Computed values

r²SCAN+rVV10 run on NiCu2 [Immm] (remark: doubtful) finished: D(E) averaged from about 0.4 eV below to about 0.4 eV above E_F = 0.741 states/eV per atom
PBE+D3(BJ) run on nickel(II) bromide [No. 166], 2D sheet, number of layers: 4 finished: net spin moment = 0.7 μB per atom